First-principles data

When [WO2(H2SiO4)(H3SiO4)(OH)(H2O)]2- (solvent: water) (distorted octahedral, singlet, ligand bound by 2 O, protonated at O ×5; ligand, in any protonation state: silicate) is calculated with ωB97M-V/SMD//B3LYP-D4 with no outer waters, the intrinsic atomic orbital (IAO) charge of the most positive hydrogen is 0.421 e.